DFT results

Calculations on SbAlO3 (R3m) with LDA yield a calculated E_g of 3.1 eV.

Calculations on a (100)-oriented surface of tetragonal KBH4 (P42/nmc) (11.6 Å thick) with HISS yield an IP of 7.9 eV.

With PBEsol, we obtain for Zr incorporated on the Ti sublattice in perovskite CaTiO3 (Pnma) (sublattice concentration 1/8) a ΔE_sub of -0.3 eV.

Calculations on a neutral In-on-As antisite (next to 2 B) in InB5P3As3 (Cm) (36-atom cell) with PBEsol yield a density of states within about 0.4 eV of the Fermi energy of 0.053 states/eV per atom.

With HSE06, we obtain for the (100) surface of MgCdZnTe3 (Imm2) (8.9 Å film) a surface energy σ of 0.3 J/m².

With HSE06, we obtain for hexagonal FrMnBr3 (P63/mmc) (remark: not the ground state) a formation energy from the elements of -1.6 eV per atom.

With vdW-DF2, we obtain for S incorporated on the N sublattice (next to 6 V) in rhombohedral ZrTi2V2N5 (R-3m) (sublattice concentration 1/20) a spin polarisation near the Fermi level of -3.14 %, a M_tot per cell of 1.42 μ_B and a largest on-site spin moment of 1.134 μ_B.

With LDA, we obtain for B incorporated on the As sublattice (6-fold site) in monoclinic As2Se3 (C2/m) (sublattice concentration 1/12) (remark: doubtful: it includes the strain energy of another functional's geometry) a ΔE_sub of 1.2 eV.

Calculations on N substituting for S (site 1 of 3) in Cd5ZnS6 (P31m) (1 in 18) with PBEsol yield a calculated largest E_g near the Fermi energy of 1.056 eV and a calculated E_LUMO − E_HOMO of 0.000 eV.

Calculations on orthorhombic Ti2WCo3Ge3 (Amm2) with MACE-MPA-0 (machine-learned potential) yield a bulk elastic modulus of 207 GPa.

Calculations on a (100)-oriented surface of tetragonal CeCuOTe (P4/nmm) (12.1 Å thick) with PBEsol yield a density of states within about 0.2 eV of the Fermi energy of 1.689 states/eV per atom, a spin polarisation near the Fermi level of 96.13 % and a largest on-site spin moment of 0.811 μ_B.

Calculations on a (100)-oriented surface of tetragonal In3NSb2 (I-4m2) (4.2 Å thick) with PBEsol yield a calculated E_g of 0.0 eV.